DFT results

- Bi2ClCsF6 [C2/m]: r²SCAN+rVV10 magnetic moment 0.00 μB per atom